Simulation summary

## B2 LuAu (space group Pm3̄m), (001) plane strained biaxially by +1%
r²SCAN results
remark: doubtful
energy relative to the unstrained cell: 0.174 meV/atom

## MnP-type nickel monosilicide (space group Pnma), (100) plane strained biaxially by -1%
GFN1-xTB (tight binding) results
remark: doubtful: it relaxed to a cell whose proportions differ from the given one's by over 8%
energy relative to the unstrained cell: 0.791 meV/atom
mean in-plane stress, positive in tension: -1.192 GPa

## ordered In₀.₅Sc₀.₅N (space group P3m1), uniaxially strained by -2% along [11̄00]
rev-vdW-DF2 results
energy relative to the unstrained cell: 2.510 meV/atom
uniaxial stress, positive in tension: -2.606 GPa

## B₂NP (space group R3m), (0001) plane strained biaxially by -1%
PBE results
energy relative to the unstrained cell: 2.902 meV/atom
mean in-plane stress, positive in tension: -5.334 GPa

## wurtzite Si₀.₅Ge₀.₅, uniaxial [0001] strain of -3.6%, laterally clamped
GFN1-xTB (tight binding) results
energy relative to the unstrained cell: 15.32 meV/atom
uniaxial stress, positive in tension: -6.099 GPa

## cubic BZO (space group Pm3̄m), uniaxially strained by -2% along [111]
rigid-ion Morse (force field) results
energy relative to the unstrained cell: 4.034 meV/atom
uniaxial stress, positive in tension: -4.352 GPa

## InGaPAs (space group R3m), +1% biaxial strain in the (0001) plane
r2SCAN+D3(BJ) results
energy relative to the unstrained cell: 1.997 meV/atom
mean in-plane stress, positive in tension: 1.440 GPa

## Ba₂InSbSe₅ (space group Cmc2₁), uniaxially strained by +0.75% along [001]
SevenNet-0+D3(BJ) (machine-learned potential) results
energy relative to the unstrained cell: 0.138 meV/atom
uniaxial stress, positive in tension: 0.198 GPa

## GeBi2Te4, sheet, +4% biaxial strain in its plane
PBE results
energy relative to the unstrained cell: 20.77 meV/atom
mean in-plane stress, positive in tension: 3.250 N/m

## BaTl₂ (space group P6₃/mmc), (0001) plane strained biaxially by +1.5%
LDA results
energy relative to the unstrained cell: 4.000 meV/atom
mean in-plane stress, positive in tension: 1.293 GPa

## ordered Zr₀.₂₅Ti₀.₇₅O₂ (space group P4̄m2), ε_biax = +2.4% in the (001) plane, all other strains zero
GFN1-xTB (tight binding) results
energy relative to the unstrained cell: 12.17 meV/atom
mean in-plane stress, positive in tension: 6.913 GPa

## Ge₂SiN₄ (space group I4̄2d), uniaxial [100] strain of +3%, laterally clamped
PBE results
remark: doubtful
energy relative to the unstrained cell: 8.686 meV/atom

## Bi2TeSe (space group P3m1), +2.25% biaxial strain in the (0001) plane
MACE-MPA-0+D3(BJ) (machine-learned potential) results
energy relative to the unstrained cell: 5.632 meV/atom
mean in-plane stress, positive in tension: 1.257 GPa

## Ti₂CN (space group P3m1), uniaxially strained by -1.2% along [0001]
PET-OMat-S (machine-learned potential) results
energy relative to the unstrained cell: 1.861 meV/atom
uniaxial stress, positive in tension: -4.934 GPa

## rutile titania, (001) plane strained biaxially by -0.75%
SevenNet-l3i5 (machine-learned potential) results
energy relative to the unstrained cell: 1.214 meV/atom
mean in-plane stress, positive in tension: -2.445 GPa

## BaPbHf₂O₆ (space group P4/mmm), [100], [001] shear strain component = +5.4%
r²SCAN results
energy relative to the unstrained cell: 11.34 meV/atom
shear stress: 4.758 GPa

## ordered Hf₀.₅Zr₀.₅O₂ (space group P4̄m2), ε_biax = +1.6% in the (110) plane, all other strains zero
PBE results
energy relative to the unstrained cell: 6.651 meV/atom
mean in-plane stress, positive in tension: 5.869 GPa

## CuMnSb (space group I-4m2), +1% biaxial strain in the (001) plane
MACE-MPA-0 (machine-learned potential) results
energy relative to the unstrained cell: 1.033 meV/atom
mean in-plane stress, positive in tension: 0.866 GPa

## ordered Mg₀.₂₅Hg₀.₂₅Zn₀.₅O (space group P3m1), [0001], [11̄00] shear strain component = +6.75%
PBE results
energy relative to the unstrained cell: 4.082 meV/atom
shear stress: 1.580 GPa

## ZrO2 (space group P42/nmc), -1% uniaxial strain along [001]
PBEsol results
energy relative to the unstrained cell: 1.112 meV/atom
uniaxial stress, positive in tension: -3.108 GPa

## ordered ZrGe₀.₅Si₀.₅O₄ (space group P4̄m2), (100) plane strained biaxially by -1.5%
rigid-ion Morse (force field) results
energy relative to the unstrained cell: 3.676 meV/atom
mean in-plane stress, positive in tension: -1.501 GPa

## hcp yttrium (space group P6₃/mmc), uniaxially strained by +0.75% along [112̄0]
MEAM (force field) results
energy relative to the unstrained cell: 0.349 meV/atom
uniaxial stress, positive in tension: 0.450 GPa

## WCo₇ (space group Pmm2), (100) plane strained biaxially by +1.5%
PBE results
remark: doubtful
energy relative to the unstrained cell: 6.013 meV/atom

## SnSi₅ (space group P3m1), ε_biax = +2.4% in the (0001) plane, all other strains zero
LDA results
energy relative to the unstrained cell: 15.57 meV/atom
mean in-plane stress, positive in tension: 4.563 GPa